| compound | symmetry | system | method | remark | defect formation energy [eV] |
|---|---|---|---|---|---|
| SrCo<sub>2</sub>N<sub>2</sub> | #140 | neutral interstitial B atom, 30-atom cell, from the pure elements | SCAN+rVV10 | doubtful: it includes the strain energy of another functional's geometry | 0.98 |
| NbWMo<sub>2</sub>Se<sub>8</sub> | #8 | neutral Se on the Mo site (site 2 of 2), 24-atom cell, from the pure elements | r²SCAN | doubtful: it includes the strain energy of another functional's geometry | 5.23 |